Computed values

ScHf₃Zn₈ (P3m1), neutral Cᵢ, 36-atom cell, chemical potentials of the pure elements / r2SCAN+SOC (remark: doubtful: it includes the strain energy of another functional's geometry) / formation energy 0.95 eV
silicon(IV) oxide (P1), neutral Bᵢ, supercell size: 24 atoms, chemical potential limit: Si-rich / PET-OMat-S (machine-learned potential) / formation energy 3.40 eV
Sr3Zn3Al (P-1), neutral Zn vacancy (next to 2 Zn), 28-atom cell, from the pure elements / r2SCAN / formation energy 0.71 eV
CoPt₂Al (P4/mmm), neutral Al_Pt, 32-atom cell, chemical potentials of the pure elements / PBEsol / formation energy -0.41 eV